At the DFT (r2SCAN) level, AlGa2ScO6 (No. 146) shows an effective mass of electrons of 0.39 m_0.
According to DFT-PBE, InSc4N5 (No. 12) has an effective mass of electrons of 0.41 m_0.
According to DFT-PBE, zirconium germanate (ZrGeO4) (No. 18) has an effective mass of electrons of 0.51 m_0.
At the PBE+D3(BJ) level, cubic cesium tin tribromide (+1% strain applied along the [110] axis) shows an effective mass of electrons of 0.11 m_0.
At the PBE+D3(BJ) level, Ge3Si3N8 (No. 166) ((0001) in-plane biaxial strain of +1%) shows an effective mass of electrons of 0.36 m_0.
At the DFT-PBEsol level, NbTaLa2O8 (No. 3) (+1% strain applied along the [001] axis) shows an effective mass of electrons of 2.32 m_0.
According to DFT (r2SCAN), AlScYN3 (No. 44) (remark: doubtful) has an effective mass of electrons of 0.32 m_0.
At the DFT-PBE level, AlGaIn2P2As2 (No. 6) shows an effective mass of electrons of 0.05 m_0.
At the DFT-PBE level, MgGeZnO3 (No. 156) shows an effective mass of electrons of 0.66 m_0.
At the GFN1-xTB (tight binding) level, GeSi2N4 (No. 6) ((001) in-plane biaxial strain of -1%) (remark: doubtful) shows an effective mass of electrons of 1.34 m_0.
At the GFN1-xTB (tight binding) level, ZrS2 (Pca21) (+1.5% uniaxial strain along [100], other dimensions held) (remark: doubtful) shows an effective mass of electrons of 2.92 m_0.
According to DFT-PBE, BiPb2ScO6 (No. 225) (constrained to the ScPb2TaO6 lattice) has an effective mass of electrons of 0.41 m_0.
According to rVV10, CdSn3O4 (No. 99) has an effective mass of electrons of 1.03 m_0.
According to PBE+D3(BJ), rock salt zinc(II) oxide has an effective mass of electrons of 0.18 m_0. When ZnO (hexagonal, P63mc) is measured, the electron mass is 0.27 m_e (300 K).
According to DFT-PBE, β-germanium(IV) nitride (No. 176) (+2% strain applied along the [0001] axis) has an effective mass of electrons of 0.22 m_0.
According to RPBE, GeSiO4 (No. 113) has an effective mass of electrons of 0.35 m_0.
According to vdW-DF-cx, K2CaC2O6 (R-3m) (+4.5% uniaxial strain along [1-100]) has an effective mass of electrons of 1.11 m_0.
At the revPBE level, vacancy-ordered double perovskite Cs2TeCl6 (Fm-3m) (-1.5% uniaxial strain along [110]) (remark: doubtful) shows an effective mass of electrons of 0.66 m_0.
According to DFT-PBEsol, ZnCd3SSe3 (No. 8) ((001) in-plane biaxial strain of +2%) has an effective mass of electrons of 0.07 m_0.
According to GLLB-SC, an isolated sheet of SnGeTe2 (isotropic in-plane strain of +1%) (remark: doubtful) has an effective mass of electrons of 0.14 m_0.
At the DFT-PBEsol level, akimotoite (MgSiO3) (R-3) shows an effective mass of electrons of 0.39 m_0.
According to DFT-PBE, Si5GeN8 (No. 6) (+3% (001) biaxial strain, out-of-plane dimension fixed) has an effective mass of electrons of 0.41 m_0.
At the DFT (LDA) level, Zr3SiO8 (P4/mmm) (on the lattice of Zr3TiO8) shows an effective mass of electrons of 0.31 m_0.
At the revPBE level, BaSrZr2O6 (Imm2) shows an effective mass of electrons of 0.68 m_0.